amine-functionalized monoclinic HfO2(001) bearing 3.8 bridging NH2 and 3.8 bridging OH groups per square nanometer, F atom (in F5Mo; bonded to Mo; F-Mo 1.87 Å) of reacted MoF6 (split into F5Mo (on O) and F (on Hf)), adsorbed at an areal density of 0.95/nm²
functional: HSE06 ΔSCF on r2SCAN+rVV10 geometries
remark: its lab check passed, but had no case like this; the surface is metastable, as it has a lower form; other products may be lower; less sure, as electrons probably drifted into a level that the hole pulls down
BE(F 1s) relative to E_vac of the surface prior to adsorption (single-line experimental calibration): 688.72 eV